formula; space group; case; functional; remark; result
orthorhombic CaZnAl; Imm2, orthorhombic; -; DFT-r2SCAN; -; N(E) within ~0.2 eV of E_F 0.380 states/eV per atom
orthorhombic Rh3In(100); Pmmn, orthorhombic; 9.0 Å thick; HSE12; -; N(E) within ~0.2 eV of E_F 0.403 states/eV per atom
CrPd3Cu3; P63/m; (0001) surface, 6.6 Å film; DFT-PBEsol; not the ground state; "N(E) within ~0.2 eV of E_F 0.834 states/eV per atom; spin polarization around the Fermi energy 54.28 %; largest on-site spin moment 3.293 μ_B"
Mg2Au3Bi; P4/mmm; (110) surface, 4.7 Å film; DFT-r2SCAN; doubtful; N(E) within ~0.2 eV of E_F 0.453 states/eV per atom
tetragonal MoCu5(110); P4/mmm, tetragonal; 9.0 Å thick; rMS-RPBEl; doubtful; N(E) within ~0.2 eV of E_F 0.476 states/eV per atom
tetragonal BaIr2B2(101); I4/mmm, tetragonal; 3.7 Å thick; PBEsol+SOC; -; N(E) within ~0.2 eV of E_F 0.524 states/eV per atom
orthorhombic TiSi; Cmmm, orthorhombic; -; DFT-PBEsol; -; "N(E) within ~0.2 eV of E_F 0.538 states/eV per atom; average Fermi velocity 4.352 10⁵ m/s"
trigonal BaLaNi2As2; P-3m1, trigonal; -; DFT-HSE06; -; N(E) within ~0.2 eV of E_F 0.261 states/eV per atom
orthorhombic VPd2; Immm, orthorhombic; -; DFT-r2SCAN; -; "N(E) within ~0.2 eV of E_F 0.780 states/eV per atom; average Fermi velocity 4.276 10⁵ m/s"
Cu4Al; -; (110) slab, ~12 Å slab cut parallel to the {210} planes of the cubic parent structure; DFT-HSE06; -; N(E) within ~0.2 eV of E_F 0.242 states/eV per atom
orthorhombic Pd2Au3In8(100); Cmmm, orthorhombic; 9.2 Å thick; DFT-HSE06; -; N(E) within ~0.2 eV of E_F 0.359 states/eV per atom
tetragonal Au3InSb2(110); I4/mmm, tetragonal; 11.2 Å thick; DFT-PBEsol; -; N(E) within ~0.2 eV of E_F 0.477 states/eV per atom
orthorhombic Mg2LaY2(001); Cmcm, orthorhombic; 5.5 Å thick; vdW-DF-C09; -; N(E) within ~0.2 eV of E_F 1.280 states/eV per atom
MoPt2; -; (001) slab, around 12 Å in thickness; PBEsol+SOC; -; N(E) within ~0.2 eV of E_F 0.831 states/eV per atom
trigonal Ba2Rh(11-20); P-3m1, trigonal; 4.4 Å thick; DFT-HSE06; -; N(E) within ~0.2 eV of E_F 0.941 states/eV per atom
CaYPt2; -; (110) film, about 10 Å thick (on the ordered crystal's own axes), with Cd for the outermost Ca; DFT-HSE06; doubtful; N(E) within ~0.2 eV of E_F 0.394 states/eV per atom
orthorhombic TaNb2Mo3(001); Pmma, orthorhombic; 9.6 Å thick; HSE12s+SOC; -; N(E) within ~0.2 eV of E_F 0.859 states/eV per atom
MgTaN2; I41/amd; -; DFT-r2SCAN; -; N(E) within ~0.2 eV of E_F 0.203 states/eV per atom
monoclinic Sc2FeC2; C2/m, monoclinic; -; r2SCAN+rVV10; -; "N(E) within ~0.2 eV of E_F 0.466 states/eV per atom; spin polarization around the Fermi energy -26.73 %; largest on-site spin moment 1.800 μ_B"
HfNb6Mo2; -; (001) slab, film thickness ~9 Å, plane indexed on the ordered lattice, V replacing the outermost Nb atoms; HSEsol+SOC; -; N(E) within ~0.2 eV of E_F 0.791 states/eV per atom
cubic AgInBi; F-43m, cubic; -; DFT-PBEsol; doubtful; "N(E) within ~0.2 eV of E_F 0.605 states/eV per atom; average Fermi velocity 8.203 10⁵ m/s"
SrScHfPt2; I-4m2; (100) surface, 6.8 Å film; r2SCAN+SOC; -; N(E) within ~0.2 eV of E_F 0.793 states/eV per atom
hexagonal RhCu3Ga3(0001); P6_3/m, hexagonal; 4.1 Å thick; DFT-PBEsol; -; N(E) within ~0.2 eV of E_F 0.720 states/eV per atom
tetragonal BaAuZnGa2(100); I-4m2, tetragonal; 9.2 Å thick; DFT-PBEsol; -; N(E) within ~0.2 eV of E_F 0.541 states/eV per atom
monoclinic W2ReS4Se2; Cm, monoclinic; atomically thin sheet, number of layers: 1; HSE06+D3(BJ); -; N(E) within ~0.2 eV of E_F 0.189 states/eV per atom
monoclinic TaSnPt2Se8; Pm, monoclinic; atomically thin sheet, number of layers: 1; rVV10; -; N(E) within ~0.2 eV of E_F 0.285 states/eV per atom
Zr2TiVC4; R3m; -; DFT-r2SCAN; -; N(E) within ~0.2 eV of E_F 0.301 states/eV per atom
tetragonal Ba2SrMg; P4mm, tetragonal; -; BEEF-vdW; -; "N(E) within ~0.2 eV of E_F 1.386 states/eV per atom; average Fermi velocity 2.488 10⁵ m/s"
tetragonal Ti3W2Zn(110); P4/mmm, tetragonal; 9.0 Å thick; HSEsol; -; N(E) within ~0.2 eV of E_F 0.866 states/eV per atom
orthorhombic W5Ag3; Immm, orthorhombic; -; DFT-HSE06; -; N(E) within ~0.2 eV of E_F 0.548 states/eV per atom
Sr2HfBiO6; P21/c; (010) surface, 6.0 Å film; r2SCAN+rVV10; doubtful: a missing or small moment may come from starting with too little spin, or none; N(E) within ~0.2 eV of E_F 0.378 states/eV per atom
hexagonal Zr3Rh2PdAl3(10-10); P-62m, hexagonal; 6.2 Å thick; r2SCAN+SOC; -; N(E) within ~0.2 eV of E_F 0.914 states/eV per atom